| compound | space group | system | method | remark | surface energy γ [J m-2] | experiment |
|---|---|---|---|---|---|---|
| OSTi2(010) slab | Imm2 | 6.1 Å film | PBEsol | - | 1.6 | - |
| antifluorite Rb2Se | Fm-3m | (110) surface, 5.7 Å film | PBE+D3 | doubtful: it includes the strain energy of another functional's geometry | 0.3 | - |
| CuInNi(11-20) slab | P3m1 | 6.5 Å film | PBE | - | 1.0 | - |
| CuGaAsCl | Cc | (010) surface, 11.8 Å film | PBE+D4 | doubtful: it includes the strain energy of another functional's geometry | 0.4 | - |
| ordered Hf0.5Zr0.5(11-20) slab | P-6m2 | 6.3 Å film | PET-MAD-S 1.6 (machine-learned potential) | - | 2.0 | - |
| CdSn2O3 | C2/m | (100) surface, 13.7 Å film | PBE | - | 0.5 | - |
| hcp scandium(0001) slab | P63/mmc | 15.3 Å film | PET-OMat-S (machine-learned potential) | - | 1.1 | - |
| MgIn | P4/mmm | (110) surface, 6.9 Å film | PW91 | doubtful: it includes the strain energy of another functional's geometry | 0.6 | - |
| MoSi6W2(110) slab | Fmmm | 3.9 Å film | PET-MAD-S 1.6 (machine-learned potential) | - | 2.6 | - |
| CGeSi2(11-20) slab | R3m | 6.6 Å film | revPBE+D3(BJ) | doubtful: it includes the strain energy of another functional's geometry | 1.0 | - |
| FeCoNi | Imm2 | (010) surface, 7.0 Å film | MEAM (force field) | - | 2.2 | - |
| CuPt-ordered GaAlAs2 | R3m | (11-20) surface, 18.0 Å film | PBE+D3(BJ) | doubtful: it includes the strain energy of another functional's geometry | 0.9 | - |
| Ge2Sc2SeTe4(010) slab | Cm | 8.6 Å film | PET-OMat-S (machine-learned potential) | - | 0.2 | - |
| wurtzite gallium monophosphide(11-20) slab | - | 7.6 Å film | PBE | - | 0.6 | GaP (F-43m): surface energy = 0.94 J/m² ((110) face, fracture energy, fracture experiments) |
| rock-salt columbium carbide(001) slab | - | 6.7 Å film | PBEsol | - | 1.7 | NbC (Fm-3m): mean surface energy = 2.35 J/m² |
| ScAu2 | I4/mmm | (100) surface, 3.5 Å film | MACE-MPA-0 (machine-learned potential) | - | 1.2 | - |
| beta-Si3N4 | P63/m | (0001) surface, 7.3 Å film | r2SCAN+rVV10 | doubtful: it includes the strain energy of another functional's geometry | 3.2 | Si3N4 (phase not stated): mean surface energy = 1.8 J/m² (powder, clean, not oxidised) |
| CdSiCTe | R3m | (11-20) surface, 5.8 Å film | PET-OMat-S (machine-learned potential) | - | 0.4 | - |
| Al7Mg(11-20) slab | R-3m | 7.2 Å film | MEAM (force field) | - | 0.8 | - |
| gray antimony (Sb) | - | (0001) facet, 7.3 Å film | PBE | doubtful: it includes the strain energy of another functional's geometry | 0.2 | - |
| CoFe2Ni(110) slab | P4/mmm | 4.0 Å film | PET-OMat-S (machine-learned potential) | doubtful: the cells may differ in a second way, such as a distortion that only some of them made, so their differences needn't come from the stated change | 2.0 | - |
| δ-WN | P-6m2 | (11-20) surface, 10.0 Å film | PBEsol | - | 2.1 | - |
| CNTi2(11-20) slab | R-3m | 7.5 Å film | PBEsol | - | 3.5 | - |
| marcasite-type iron diphosphide(010) slab | Pnnm | 16.8 Å film | PET-OMat-S (machine-learned potential) | - | 1.7 | - |